Computed values

| crystal | space group | system | functional | remark | result | lab value |
|---|---|---|---|---|---|---|
| NbW3S5Te3 | P3m1 | - | DFT-LDA | - | electronic DOS in a window of about ±0.4 eV centered on the Fermi energy 0.285 states/eV per atom | - |
| rhombohedral NiPt$_{2}$Ge$_{4}$ | R-3m | neutral platinum vacancy, 28-atom supercell, referenced to the pure elements | DFT (PBEsol) | - | formation energy 1.70 eV | - |
| cubic AgScRb$_{2}$F$_{6}$ | Fm-3m | neutral silver-on-rubidium antisite, 30-atom supercell, referenced to the pure elements | PET-OMat-S (machine-learned potential) | doubtful: the cell's symmetry or starting geometry may have kept it from a lower structure | formation energy 4.57 eV | - |
| Sc3SiC | Pm-3m | Ni substituting for Si, 1 in 7 | r2SCAN meta-GGA | - | substitutional energy 1.58 eV | - |
| trigonal ordered Sn$_{0.0625}$Si$_{0.4375}$Ge$_{0.5}$ | P3m1 | neutral oxygen interstitial, 32-atom supercell, referenced to the pure elements | MACE-MPA-0 (machine-learned potential) | - | formation energy -2.14 eV | - |
| trigonal TaHf$_{2}$SSe$_{5}$ | P3m1 | neutral sulfur-on-selenium antisite (site 5 of 5), supercell size: 36 atoms | r²SCAN+D3(BJ) | - | electronic DOS in a window of about ±0.4 eV centered on the Fermi energy 0.256 states/eV per atom | - |
| Zr$_{2}$HfS$_{3}$Se$_{3}$ | - | 2D sheet | DFT (PBEsol) | - | conduction band minimum below the vacuum level 5.16 eV | - |
| rhombohedral SnPb$_{3}$S$_{4}$ | R-3m | neutral tin self-interstitial, supercell size: 32 atoms | r2SCAN meta-GGA | doubtful | net spin magnetic moment per cell 0.222 μ_B; largest on-site spin moment 0.023 μ_B | - |
| monoclinic ScSb$_{3}$S$_{6}$ | P2$_{1}$/m | - | DFT-LDA | - | calculated max. energy gap near E$_{F}$ 0.602 eV; calculated E$_{gap}$ (HOMO-LUMO) 0.602 eV | - |
| trigonal NbHf$_{3}$S$_{8}$ | P-3m1 | neutral sulfur self-interstitial, 36-atom supercell, referenced to the pure elements | r²SCAN+D3(BJ) | - | formation energy 1.67 eV | - |
| monoclinic ZrY$_{5}$Sb$_{6}$ | C2/m | (010) facet, slab thickness = 19.3 Å | rev-vdW-DF2 | doubtful: it includes the strain energy of another functional's geometry | surface energy γ 1.19 J m-2 | - |
| Al2CO | R-3m | Sn substituting for Al (next to 6 C), 1 in 16 | DFT (PBEsol) | - | substitutional energy 4.42 eV | - |
| triclinic NiNa$_{4}$TeO$_{6}$ | P-1 | - | r²SCAN+rVV10 | - | largest on-site spin moment 1.669 μ_B | - |
| tetragonal ordered CdS$_{0.2}$Te$_{0.8}$ | I-4m2 | (100) facet, slab thickness = 4.5 Å | HSE12s | - | calculated band gap 2.41 eV | - |
| Rb4KNaAs2 | P-6m2 | - | DFT (PBEsol) | - | V/N 37.4 A^3/atom | - |
| tetragonal Pt$_{2}$CoCr | I4/mmm | (100) facet, slab thickness = 5.6 Å | DFT (PBEsol) | not the ground state | surface energy γ 2.72 J m-2 | - |
| triclinic iron phosphate (FePO$_{4}$) | P-1 | neutral hydrogen interstitial, supercell size: 36 atoms | PBE0 | - | calculated max. energy gap near E$_{F}$ 1.776 eV; calculated E$_{gap}$ (HOMO-LUMO) 1.055 eV; net spin magnetic moment per cell 1 μ_B; largest on-site spin moment 4.118 μ_B | - |
| 1T'-tantalum ditelluride | - | tin replacing tellurium (site 1 of 3), 2.78% Sn-doped | r²SCAN+D3(BJ) | - | a 14.76 Å; lattice constant b 3.651 Å; lattice constant c 9.409 Å; average nearest-neighbor distance at the 3-coordinate dopant site 2.893 Å; relative variation of the volume per atom -0.837 % | - |
| Ti2RhPtCu2Al2 | P-4m2 | neutral Cu vacancy (site 2 of 2), 32-atom cell | r2SCAN meta-GGA | - | mean radial displacement of the defect's first coordination shell (positive outward) -0.055 Å; largest displacement magnitude among host-lattice atoms 0.104 Å | - |
| cubic perovskite strontium titanate | - | phosphorus replacing titanium, 1-in-8 replacement | WC | - | calculated max. energy gap near E$_{F}$ 1.954 eV; calculated E$_{gap}$ (HOMO-LUMO) 0.000 eV | undoped SrTiO3 (cubic perovskite, Pm-3m): band gap 3.2 eV |
| orthorhombic CuAgF$_{3}$ | Pnma | (100) facet, slab thickness = 8.3 Å | SevenNet-l3i5 (machine-learned potential) | - | surface energy γ 0.16 J m-2 | - |
| orthorhombic Sn$_{2}$Lu | Cmcm | (001) facet, slab thickness = 8.5 Å | r2SCAN meta-GGA | - | average nearest-neighbor distance 3.008 Å; geometric slab thickness excluding atomic radii 6.735 Å; shortest interatomic distance 2.954 Å | - |
| orthorhombic mercury selenide (HgSe) | Pmmn | (100) facet, slab thickness = 10.8 Å | TASK | - | conduction band minimum below the vacuum level 4.50 eV | - |
| rhombohedral ordered GaP$_{0.2}$As$_{0.6}$Sb$_{0.2}$ | R3m | - | DFT (PBEsol) | - | V/N 23.3 A^3/atom | - |
| tetragonal PdRuSc$_{2}$ | P4/mmm | (110) facet, slab thickness = 6.8 Å | r2SCAN meta-GGA | - | average nearest-neighbor distance 2.723 Å; geometric slab thickness excluding atomic radii 4.624 Å; shortest interatomic distance 2.633 Å | - |
| tetragonal In$_{5}$NAs$_{4}$ | I-4 | mercury replacing indium (next to 4 As), 1-in-20 replacement | HSE06 hybrid DFT | - | calculated E$_{gap}$ (HOMO-LUMO) 0.000 eV | - |
| orthorhombic Ca$_{2}$CdAsBi | Cmc2$_{1}$ | (110) facet, slab thickness = 8.6 Å | N12 | - | surface energy γ 0.71 J m-2 | - |
| tetragonal Al$_{5}$Co$_{4}$Ti | P4/mmm | neutral titanium-on-cobalt antisite (site 2 of 2), supercell size: 40 atoms | DFT (PBEsol) | - | mean radial displacement of the defect's first coordination shell (positive outward) 0.115 Å; largest displacement magnitude among host-lattice atoms 0.133 Å | - |
| tetragonal Ga$_{5}$Hf$_{2}$ | P4/mbm | (100) facet, slab thickness = 4.7 Å | r2SCAN meta-GGA | - | electronic DOS in a window of about ±0.2 eV centered on the Fermi energy 0.903 states/eV per atom | - |
| Ni3Si | Pm-3m | Li substituting for Ni, 1 in 24 | AM05 | - | electronic DOS in a window of about ±0.4 eV centered on the Fermi energy 0.536 states/eV per atom | - |
| tetragonal Al$_{5}$PdY | P4/mmm | neutral aluminum vacancy (12-fold site), 28-atom supercell, referenced to the pure elements | DFT (PBEsol) | - | formation energy 1.59 eV | - |
| trigonal In$_{2}$BAs$_{3}$ | P3m1 | - | AM05 | - | calculated E$_{gap}$ (HOMO-LUMO) 0.000 eV | - |